crystal & system & functional & remark & s-orbital spin population in the atom's PAW sphere [electrons] & n$_{p}$↑ − n$_{p}$↓ within the atomic PAW sphere [electrons] & d contribution to the atomic spin moment inside the PAW sphere [electrons] \\
\hline
a-InGaZnO$_{4}$ at a low density of 5.53 g/cm³ & In atom (neighbours O at 2.03, 2.07, 2.17, 2.18 and 2.23 Å; nearest metal Ga at 2.94 Å; 2.26 Å from the defect) at an O vacancy (charge +1; the missing O was bonded to 3 In and 1 Ga; nearest metals Ga at 1.8 Å, In at 2.3 Å, In at 2.5 Å, In at 2.7 Å and Ga at 3.3 Å) & LAK on r2SCAN geometries & a learned potential made the glass; this form is never the stable one in HSE06 & -0.002 & 0.000 & 0.004 \\